Calculated properties

HSE predicts that the Cu2 Hf3 Se8 Tl2 (20-1) surface (C2/m) (outermost layer Tl, subsurface Se, from the bulk band edges) has an ionization energy of 4.8 eV. HSE gives As_Ge in Ge1 O4 Sr2 (Fddd) a transition level above valence band (+1/-1) of 4.30 eV and a transition level below conduction band (+1/-1) of 0.93 eV.